When SrCaCd [P4/nmm] is calculated with HSE06, the density of electronic states g(E) within roughly 0.2 eV on either side of the Fermi level is 0.823 states/eV per atom.
When MgYZn₂In [I-4m2] is calculated with r2SCAN+SOC, the density of electronic states g(E) within roughly 0.2 eV on either side of the Fermi level is 0.422 states/eV per atom.
We ran r2SCAN-L on CsCl-type ruthenium aluminide (+1% biaxial strain in the (110) plane, other dimensions held) and found that its density of electronic states g(E) within roughly 0.2 eV on either side of the Fermi level is 0.836 states/eV per atom, its average Fermi velocity is 5.305 10⁵ m/s, its strain energy is 3.792 meV/atom and its average in-plane normal stress (+ tensile, − compressive) is 4.727 GPa.
We ran r²SCAN on SrNi₂Ge₂ [I4/mmm] and found that its density of electronic states g(E) within roughly 0.2 eV on either side of the Fermi level is 0.587 states/eV per atom, its direction-averaged Drude plasma frequency is 5.181 eV, its intraband plasma frequency ωp (E ∥ ab) is 5.427 eV, its intraband plasma energy for polarisation parallel to the c axis is 4.649 eV, its ρ × λ (directional average) is 10.39 10⁻¹⁶ Ω m² and its (ρλ)_ab is 9.125 10⁻¹⁶ Ω m².